ramsdellite MnO2 in Pnma, (001) surface, 6.9 Å film
functional: DFT-PBEsol
remark: not the ground state
largest spin moment on one atom: 2.788 μB